RPBE//r²SCAN+rVV10 predicts that the reaction Al* + 3 F* + CH3SH(g) → AlF2(SCH3)(g) + HF(g) at the added Al atom (originally bonded to 5 F) on α-AlF3(01-12) with one added AlF3 unit (1.92 nm² cell) (remark: r2SCAN+rVV10 missed its lab check on which materials etch) has an overall reaction energy, normalized per atom removed of 2.49 eV.

r²SCAN+rVV10 predicts that the reaction Zr* + 4 F* + 3 C2H6(g) → Zr vacancy + ZrF(C2H5)3(g) + 3 HF(g) at a top Zr atom (originally bonded to already come out onto the surface, 6.4 Å from its site, and has 6 F) on fluorinated m-ZrO2(-111) with 18.0 F/nm² (restructured surface, 1.33 nm² supercell) (remark: this method missed its lab check on which materials etch; the surface has many rebuilt forms, and lower ones may exist; the surface is metastable, as it has a lower form) has an overall reaction energy, normalized per atom removed of 10.13 eV.

ωB97M-V//r²SCAN+rVV10 gives the reaction Hf* + 4 F* + 4 SiCl4(g) → HfCl4(g) + 4 SiFCl3(g) at the added Hf atom (originally bonded to 6 F) on HfF4(100) slab with one more HfF4 unit (1.52 nm^2 surface supercell) (remark: r2SCAN+rVV10 missed its lab check on which materials etch) an overall reaction energy, normalized per atom removed of 0.83 eV.

RPBE//r²SCAN+rVV10 gives the etch reaction MgCl2(s) + NMe3(g) → MgCl2(NMe3)(g) of MgCl2 (bulk) (R-3m) (remark: only r2SCAN+rVV10 has a lab check's verdict) an overall reaction energy, normalized per atom removed of 0.55 eV.

r²SCAN+rVV10 gives the reaction Al* + 3 F* + NH3(g) → Al vacancy + AlF3(NH3)(g) at a top Al atom (originally bonded to 3 F and 3 O) on fluorinated α-Al2O3(0001) with 10.2 F/nm² (restructured surface, 1.37 nm² supercell) (remark: not checked against measurements; the starting site has a lower form; the surface has many rebuilt forms, and lower ones may exist) an overall reaction energy, normalized per atom removed of 2.85 eV.

HSE06-D3(BJ)//r²SCAN+rVV10 predicts that the reaction Mn* + 2 Cl* + 2 pyridine(g) → Mn vacancy + MnCl2(py)2(g) (py = pyridine) at a top Mn atom (originally bonded to 5 Cl) on MnCl2(10-14) surface (1.58 nm^2 surface supercell) (remark: not checked against measurements) has an overall reaction energy, normalized per atom removed of 0.69 eV.

ωB97M-V//r²SCAN+rVV10 predicts that the etch reaction HfF4(s) + 2 CH3COOH(g) → HfF2(CH3COO)2(g) + 2 HF(g) of HfF4 (bulk) (C2/c) (remark: only r2SCAN+rVV10 has a lab check's verdict) has an overall reaction energy, normalized per atom removed of 2.78 eV.

r²SCAN+rVV10 gives the reaction Zr* + 4 F* + 2 Hacac(g) → Zr vacancy + ZrF2(acac)2(g) + 2 HF(g) at a top Zr atom (originally bonded to 6 F) on β-ZrF4(-111) surface (1.80 nm^2 surface supercell) (remark: this method missed its lab check on which materials etch) an overall reaction energy, normalized per atom removed of 2.31 eV.

r²SCAN+rVV10 predicts that the etch reaction ZnO(s) + 2 HCl(g) + 2 N2H4(g) → ZnCl2(N2H4)2(g) + H2O(g) of ZnO (bulk) (P63mc) (remark: the last uptake includes an O atom's return to its site) has an overall reaction energy, normalized per atom removed of -2.03 eV.

RPBE//r²SCAN+rVV10 predicts that the reaction In* + 3 F* + 2 Zn(C2H5)2(g) → In vacancy + InF(C2H5)2(g) + 2 ZnF(C2H5)(g) at a top In atom (originally bonded to 3 O and 3 F) on fluorinated bixbyite In2O3(111), with 3.4 F per nm² (1.78 nm² cell) (remark: r2SCAN+rVV10 missed its lab check on which materials etch) has an overall reaction energy, normalized per atom removed of 2.79 eV.

ωB97M-V//r²SCAN+rVV10 predicts that the etch reaction SrF2(s) + 2 H(Me2amd)(g) → Sr(Me2amd)2(g) + 2 HF(g) (Me2amd = N,N'-dimethylacetamidinate) of bulk SrF2 (Fm-3m) (remark: only r2SCAN+rVV10 has a lab check's verdict) has an overall reaction energy, normalized per atom removed of 5.43 eV.

ωB97M-V//r²SCAN+rVV10 gives the reaction Ga* + 3 F* + 2 HCl(g) → Ga vacancy + GaFCl2(g) + 2 HF(g) at a top Ga atom (originally bonded to 5 F) on GaF3 (amorphous) (1.39 nm^2 surface supercell) (remark: r2SCAN+rVV10 missed its lab check on which materials etch; one site of one small amorphous model) an overall reaction energy, normalized per atom removed of 2.16 eV.

ωB97M-V//r²SCAN+rVV10 gives the reaction Hf* + 4 F* + SiH4(g) → Hf vacancy + HfHF3(g) + SiH3F(g) at a top Hf atom (originally bonded to 5 F and 1 O) on amorphous HfO2 with 6.7 F/nm² (1.19 nm^2 surface supercell) (remark: r2SCAN+rVV10 missed its lab check on which materials etch; one patch of a glass that a learned potential made; the surface is metastable, as it has a lower form) an overall reaction energy, normalized per atom removed of 5.39 eV.

HSE06-D3(BJ)//r²SCAN+rVV10 predicts that the reaction Y* + 3 F* + 2 NH3(g) → Y vacancy + YF3(NH3)2(g) at a top Y atom (originally bonded to 8 F) on YF3(010) (1.66 nm² cell) (remark: not checked against measurements) has an overall reaction energy, normalized per atom removed of 3.61 eV.

ωB97M-V//r²SCAN+rVV10 gives the reaction Zn* + 2 F* + 2 Sn(acac)2(g) → Zn vacancy + Zn(acac)2(g) + 2 SnF(acac)(g) at a top Zn atom (originally bonded to 5 F) on ZnF2(110) surface (1.65 nm^2 surface supercell) (remark: r2SCAN+rVV10 missed its lab check on which materials etch) an overall reaction energy, normalized per atom removed of 2.40 eV.

r²SCAN+rVV10 gives the etch reaction NiCl2(s) + DME(g) → NiCl2(DME)(g) (DME = 1,2-dimethoxyethane) of NiCl2 (bulk) (R-3m) an overall reaction energy, normalized per atom removed of 1.14 eV.